Formula, Space group, System, Functional, Remark, Result
HfS8Sn3, "Pm, no. 6", "neutral tin-site vacancy (V_Sn) (site 1 of 3), supercell of 24 atoms", EV93, -, calculated gap between filled and empty levels 0.000 eV
AsGa6N3P2, "Pm, no. 6", "neutral gallium-site vacancy (V_Ga) (site 4 of 6), supercell of 24 atoms", DFT (LDA), -, density of states within about 0.4 eV of the Fermi level 0.173 states/eV per atom
α-AlLiO6Si2, -, "(001) slab, 4.9 Å slab", DFT-HSE06, -, mean distance to the nearest neighbour 1.654 Å; distance between the film's outermost nuclei 5.075 Å; shortest distance between two atoms 1.564 Å
Sc3Se, "Cmcm, no. 63", "(001) slab, 4.2 Å slab", DFT-PBEsol, -, work function 3.21 eV
PtRu, "P4/mmm, no. 123", "neutral oxygen interstitial (O_i), 32-atom simulation cell, Pt-rich chemical potentials", DFT-PBEsol, -, formation energy 1.99 eV
IrIn3, P42/mnm, "Ag substituting for In (8-fold site), 1 in 24", DFT-HSE06, -, density of states within about 0.4 eV of the Fermi level 0.271 states/eV per atom
CuOSSc, "P4/nmm, no. 129", -, DFT-PBEsol, without LO-TO splitting, highest zone-center phonon frequency 583 cm⁻¹
NbPd8, "I4/mmm, no. 139", "(100) slab, 12.4 Å slab", r²SCAN+D3(BJ)-ATM, -, work function 4.71 eV
ZrSnSe4, Cmc21, "sheet, 3 layers", rVV10, -, cleavage energy 0.42 J/m²
Cd3SeTe2, C222, -, r²SCAN+rVV10, -, calculated widest gap near the Fermi level 1.001 eV; calculated gap between filled and empty levels 1.001 eV
C3N3Ti4V2, "P4mm, no. 99", -, DFT-r2SCAN, -, density of states within about 0.4 eV of the Fermi level 0.412 states/eV per atom
Hf3Ir4Sb4Zr, "P-42m, no. 111", -, vdW-DF3-opt2, -, formation energy -0.61 eV per atom
Al4Li3Mg, "P-4m2, no. 115", -, DFT (LDA), -, density of states within about 0.4 eV of the Fermi level 0.342 states/eV per atom
Si3GeC2, Cmc21, -, HSEsol, -, calculated band gap 1.81 eV
IrNbNi4, "F-43m, no. 216", "neutral nickel-site vacancy (V_Ni), 24-site supercell, all Δμ = 0 relative to the elemental phases", DFT-r2SCAN, doubtful: it includes the strain energy of another functional's geometry, formation energy 0.94 eV
CdCu2SnTe4, "I-42m, no. 121", "platinum incorporated on the cadmium sublattice (Pt_Cd), on 1 of 4 sublattice sites", DFT-PBEsol, -, calculated gap between filled and empty levels 0.000 eV
CdMg2S6Zn3, "Cm, no. 8", "neutral sulfur-site vacancy (V_S) (next to 3 Mg and 1 Zn), supercell of 48 atoms", r²SCAN0, -, calculated widest gap near the Fermi level 3.794 eV; calculated gap between filled and empty levels 3.794 eV
Ba2CuO4, "I4/mmm, no. 139", "(001) slab, 6.4 Å slab", DFT-PBEsol, -, surface energy 0.37 J/m²
N2ScY, "C2/m, no. 12", "neutral scandium interstitial (Sc_i), supercell of 32 atoms", DFT (LDA), -, calculated widest gap near the Fermi level 0.507 eV; calculated gap between filled and empty levels 0.000 eV
6H-SZn, "P63mc, no. 186", "selenium incorporated on the sulfur sublattice (Se_S) (site 1 of 3), on 1 of 24 sublattice sites", DFT-r2SCAN, -, lattice constant a 3.818 Å; lattice constant c 18.73 Å; mean distance from the doped site to its 4 nearest neighbours 2.418 Å; change in volume per atom 0.641 %
α-La2O9W2, -, -, PBEsol0, -, calculated widest gap near the Fermi level 5.313 eV; calculated gap between filled and empty levels 5.313 eV
Nb2ZnAl3, P63/mmc, "(10-10) surface, 13.3 Å film", optB88-vdW, -, density of states within about 0.2 eV of the Fermi level 0.535 states/eV per atom
Cr6Ta7, -, "thin (10-11)-oriented layer, ~8 Å thick, outermost Cr replaced by Co", WC, -, work function 3.82 eV
Ti4AlSb, C2/m, "(110) surface, 13.6 Å film", vdW-DF2, -, density of states within about 0.2 eV of the Fermi level 1.238 states/eV per atom
Ta4FeP, P4/mcc, "Pt substituting for Fe, 1 in 4", DFT-PBEsol, -, substitution energy -0.50 eV
In8P5Sb3, "P1, no. 1", -, DFT-HSE06, -, calculated gap between filled and empty levels 0.023 eV
CSi7Sn2, "R3m, no. 160", "(11-20) slab, 3.8 Å slab", DFT-r2SCAN, -, mean distance to the nearest neighbour 2.215 Å; distance between the film's outermost nuclei 2.856 Å; shortest distance between two atoms 1.773 Å
BRh2, -, "thin (001)-oriented layer, ~8 Å thick, outermost Rh replaced by Au", DFT-HSE06, -, density of states within about 0.2 eV of the Fermi level 0.336 states/eV per atom
Hg6SeTe5, "Pm, no. 6", "neutral tellurium-site vacancy (V_Te) (site 2 of 5), 24-site supercell, all Δμ = 0 relative to the elemental phases", PET-MAD-S 1.6 (machine-learned potential), -, formation energy 1.53 eV
Pd2GeO6, -, "F substituting for O (next to 2 Ge and 1 Pd) in a sheet, 1 in 30", HISS, -, calculated widest gap near the Fermi level 3.245 eV; calculated gap between filled and empty levels 3.245 eV; net spin moment of the cell 1 μB; largest spin moment on one atom 0.611 μB
Fe4LiP4U, "Cmmm, no. 65", -, SevenNet-0 (machine-learned potential), -, shear modulus (Hill average) 50.39 GPa; Young's modulus (Hill average) 137.3 GPa; highest zone-centre vibration of the computed cell 422.8 cm⁻¹; energy of mixing from UFe2P2 and LiFe2P2 in the I4/mmm structure -15.70 meV/atom; Poisson's ratio (Hill average) 0.362; longitudinal speed of sound in a polycrystal 5.597 km/s
Al3Ga3PSb5, "Pmm2, no. 25", "neutral aluminum on the gallium site (Al_Ga) (site 2 of 3), 24-site supercell, all Δμ = 0 relative to the elemental phases", DFT-HSE06, doubtful: it includes the strain energy of another functional's geometry, formation energy -0.25 eV